[r2SCAN] ordered PtSe0.125S0.875 [P1]: enthalpy of formation = -0.49 eV per atom
[r2SCAN] TaMo5(10-10) [P-3m1], 15.5 Å thick layer: calculated Eg = 0.00 eV